First-principles data

Calculations on half-Heusler BiPtSc with r²SCAN+rVV10 yield a luminous transmittance in daylight (200 nm film) of 0.00 %, a plasmonic quality factor −ε$_1$/ε$_2$ at 555 nm of 0.00, an optical reflectance for 555 nm light of 49 % and a difference in %R between polarizations (λ = 555 nm) of 0 points.
With r2SCAN meta-GGA, we obtain for CaCuBi in P63/mmc a luminous transmittance in daylight (200 nm film) of 0.00 %, a plasmonic quality factor −ε$_1$/ε$_2$ at 555 nm of 0.00, an optical reflectance for 555 nm light of 58 % and a difference in %R between polarizations (λ = 555 nm) of 1 points.
Calculations on stannite SnHgCu$_2$Te$_4$ with r²SCAN+rVV10 yield a luminous transmittance in daylight (200 nm film) of 0.00 %, a plasmonic quality factor −ε$_1$/ε$_2$ at 555 nm of 0.00, an optical reflectance for 555 nm light of 33 % and a difference in %R between polarizations (λ = 555 nm) of 1 points.
With r²SCAN+rVV10, we obtain for Nb$_4$SiTe$_4$ in Pbam a luminous transmittance in daylight (200 nm film) of 0.00 %, a plasmonic quality factor −ε$_1$/ε$_2$ at 555 nm of 0.00, an optical reflectance for 555 nm light of 41 % and a difference in %R between polarizations (λ = 555 nm) of 5 points.
With r2SCAN meta-GGA, we obtain for CuAu-ordered InGaSb2 in P-4m2 a luminous transmittance in daylight (200 nm film) of 0.00 %, a plasmonic quality factor −ε$_1$/ε$_2$ at 555 nm of 0.00, an optical reflectance for 555 nm light of 41 % and a difference in %R between polarizations (λ = 555 nm) of 0 points.
With r²SCAN+rVV10, we obtain for chalcopyrite SnCdSb$_2$ a luminous transmittance in daylight (200 nm film) of 0.00 %, a plasmonic quality factor −ε$_1$/ε$_2$ at 555 nm of 0.00, an optical reflectance for 555 nm light of 37 % and a difference in %R between polarizations (λ = 555 nm) of 1 points.